First-principles data

When Cs3Nb2BiO9 (P-3m1) is calculated with r²SCAN, the mean electron mass is 0.34 electron masses. When Hf<sub>2</sub>Ti<sub>2</sub>N<sub>4</sub>SO (Amm2) is calculated with SCAN (remark: doubtful), the mean electron mass is 0.35 electron masses. We ran r²SCAN on CaH<sub>2</sub>CdO<sub>2</sub>Cl<sub>2</sub> (P3m1) and found that its mean electron mass is 0.47 electron masses. When Sr<sub>5</sub>MgO<sub>6</sub> (C2/m) is calculated with r²SCAN (remark: doubtful), the mean electron mass is 0.55 electron masses.